Calculated properties

Task: estimate the r2SCAN+rVV10 result for Pd1 Te2 Ti1 [P2_1/c].
Answer: number of electrons in occupied 4d states per Pd atom 9.3, EF-referenced center of mass of the occupied Pd 4d partial DOS -3.55 eV, number of electrons in occupied 3d states per Ti atom 2.8, EF-referenced center of mass of the occupied Ti 3d partial DOS -2.12 eV, number of electrons in occupied 5s states per Te atom 1.8 and EF-referenced center of mass of the occupied Te 5s partial DOS -11.42 eV

Q: What does DFT-r2SCAN give for In2 N1 Ti6 [I4/mmm]?
A: The number of electrons in occupied 2p states per N atom is 4.2 and the EF-referenced center of mass of the occupied N 2p partial DOS is -5.10 eV.

Q: What does DFT-r2SCAN give for Nb3 Ru1 [P4/mmm]?
A: The number of electrons in occupied 4d states per Nb atom is 4.2, the EF-referenced center of mass of the occupied Nb 4d partial DOS is -2.26 eV, the number of electrons in occupied 4d states per Ru atom is 7.2 and the EF-referenced center of mass of the occupied Ru 4d partial DOS is -2.93 eV.

Task: estimate the DFT-r2SCAN result for Al1 Ga2 Nb1 [I4/mmm].
Answer: number of electrons in occupied 4d states per Nb atom 4.7, EF-referenced center of mass of the occupied Nb 4d partial DOS -2.55 eV, number of electrons in occupied 4s states per Ga atom 0.9, EF-referenced center of mass of the occupied Ga 4s partial DOS -7.38 eV, number of electrons in occupied 4p states per Ga atom 2.2 and EF-referenced center of mass of the occupied Ga 4p partial DOS -4.24 eV

Task: estimate the DFT-r2SCAN result for Hf2 Ni9 Sn1 [P4/mmm].
Answer: number of electrons in occupied 5d states per Hf atom 3.3, EF-referenced center of mass of the occupied Hf 5d partial DOS -3.32 eV, number of electrons in occupied 3d states per Ni atom 8.9, EF-referenced center of mass of the occupied Ni 3d partial DOS -2.06 eV, number of electrons in occupied 5s states per Sn atom 1.4 and EF-referenced center of mass of the occupied Sn 5s partial DOS -8.75 eV

Task: estimate the r2SCAN+rVV10 result for ZnTi2Sn2O7 [C2/c].
Answer: number of electrons in occupied 5p states per Sn atom 1.1, occupied Sn 5p band centre relative to the VBM -2.67 eV, number of electrons in occupied 2p states per O atom 5.0 and occupied O 2p band centre relative to the VBM -2.93 eV

Q: What does r2SCAN+U give for CoVO4 [Cmcm]?
A: The number of electrons in occupied 3d states per Co atom is 7.1, the occupied Co 3d band centre relative to the VBM is -2.28 eV, the number of electrons in occupied 3d states per V atom is 2.9, the occupied V 3d band centre relative to the VBM is -3.49 eV, the number of electrons in occupied 2p states per O atom is 4.8 and the occupied O 2p band centre relative to the VBM is -3.01 eV.

Task: estimate the DFT-r2SCAN result for Ni6 P4 Sc1 [P-6m2].
Answer: number of electrons in occupied 3d states per Sc atom 2.1, EF-referenced center of mass of the occupied Sc 3d partial DOS -3.26 eV, number of electrons in occupied 3d states per Ni atom 8.8, EF-referenced center of mass of the occupied Ni 3d partial DOS -2.79 eV, number of electrons in occupied 3p states per P atom 3.8 and EF-referenced center of mass of the occupied P 3p partial DOS -5.58 eV